Formula	System	Theory	Remark	Result
CHCO(ads) → CHC(ads) + O(ads) on Ru(0001) at an O precoverage of 11.8 nm⁻²	1.02 nm² cell	optB88-vdW//rev-vdW-DF2	the same calculation in rev-vdW-DF2 missed its lab check on clean surfaces' barriers	ETS − E(separately adsorbed products) 1.74 eV; difference in gas-referenced transition-state energy between the covered and clean surfaces (covered − clean) 2.62 eV
SiF4* → SiF3* + F* on Si-terminated tetragonal MoSi2(112) with 7.3 preadsorbed Si atoms/nm²	1.24 nm² cell	rev-vdW-DF2	this method missed its lab check on clean surfaces' barriers; the surface itself rearranges; the layer rearranges into a lower form than its reference; the search may have missed a lower arrangement of the layer	ETS − E(separately adsorbed products) 1.22 eV
dissociation of adsorbed COOH into adsorbed CO2 and H on O-precovered Mo(110) (10.7 O atoms per nm²)	1.12 nm² cell	rev-vdW-DF2	this method missed its lab check on clean surfaces' barriers; the layer rearranges into a lower form than its reference; the layer has a lower arrangement that the search missed; the barrier may be far too high, as the path may not begin at the reactant's lowest pose; the layer rearranges into a higher form than its reference, and a lower one may exist	ETS − E(separately adsorbed products) 1.20 eV
decomposition of AlH(CH3)2* to AlH(CH3)* + CH3* on the (110) face of NiAl terminated by both aluminum and nickel and carrying 12.8 Al adatoms per square nanometer	0.94 nm² cell	RPBE//rev-vdW-DF2	an adsorbed state may be short-lived; the surface itself rearranges	ETS − E(separately adsorbed products) 0.40 eV
decomposition of adsorbed SiH2Cl2 to adsorbed SiHCl2 and adsorbed H on silicon-terminated C54 TiSi2(111) with 8.8 preadsorbed bromine atoms per square nanometer	1.36 nm² cell	r2SCAN+rVV10//rev-vdW-DF2	the same calculation in rev-vdW-DF2 missed its lab check on clean surfaces' barriers; the surface itself rearranges; the layer rearranges into a higher form than its reference, and a lower one may exist; an adsorbed state may be short-lived; the layer has a lower arrangement that the search missed; counts from the reactant's rearranged layer; the top may be too high, as its layer is in a higher form than the reactant's; the search may have missed a lower arrangement of the layer; may include a further rebuilding of the surface; the layer is metastable	ETS − E(separately adsorbed products) 1.56 eV
H2(ads) → 2 H(ads) on Ir(111) with 7.8 preadsorbed F atoms per nm²	1.03 nm² cell	RPBE//rev-vdW-DF2	-	ETS − E(separately adsorbed products) 0.22 eV; ETS relative to the gas-phase reactant -0.37 eV
the reaction CH4* → CH3* + H* on Al-terminated θ-CuAl2(001) precovered with 8.2 CH3 per nm²	1.46 nm² cell	RPBE//rev-vdW-DF2	the surface itself rearranges; the layer rearranges into a higher form than its reference, and a lower one may exist	ETS − E(separately adsorbed products) 1.37 eV
reaction Co(NO)* → Co* + NO* on Co/Si-terminated CoSi(100) precovered with 15.4 Si per nm²	1.17 nm² cell	rev-vdW-DF2	this method missed its lab check on clean surfaces' barriers; the surface itself rearranges; the layer rearranges into a higher form than its reference, and a lower one may exist; the program warned about an electronic state	ETS − E(separately adsorbed products) 1.74 eV
the reaction RhCl(PF3)* → RhCl* + PF3* on Rh(111) precovered with 6.0 N per nm²	1.01 nm² cell	rev-vdW-DF2	this method missed its lab check on clean surfaces' barriers; the layer rearranges into a lower form than its reference; the layer has a lower arrangement that the search missed	ETS − E(separately adsorbed products) 1.25 eV
elementary step C2H4* → CH2CH* + H* on Al3Sc(111) (Al/Sc termination, N precoverage 13.8 nm⁻²)	1.16 nm² cell	r2SCAN+rVV10//rev-vdW-DF2	the same calculation in rev-vdW-DF2 missed its lab check on clean surfaces' barriers; the surface itself rearranges; the layer rearranges into a higher form than its reference, and a lower one may exist; the layer rearranges into a lower form than its reference; the layer has a lower arrangement that the search missed; the barrier may be too high, as the path starts above the reactants' lowest state; counts from the reactant's rearranged layer; the top may be too high, as its layer is in a higher form than the reactant's; the layer is metastable	ETS − E(separately adsorbed products) 2.06 eV
the reaction Si2Cl6* → SiCl2SiCl3* + Cl* on Si-terminated CoSi2(111) precovered with 2.7 Co per nm²	1.12 nm² cell	RPBE//rev-vdW-DF2	an adsorbate has partly split; DFT didn't follow the whole path; the saddle is mainly another motion than the bond's breaking	ETS − E(separately adsorbed products) 1.41 eV
elementary step CH3C(CH3)NC* → CH3C(CH2)NC* + H* on NiSi(111) (Ni/Si termination, Si precoverage 13.0 nm⁻²)	1.16 nm² cell	r2SCAN+rVV10//rev-vdW-DF2	the same calculation in rev-vdW-DF2 missed its lab check on clean surfaces' barriers; the surface itself rearranges	ETS − E(separately adsorbed products) 1.05 eV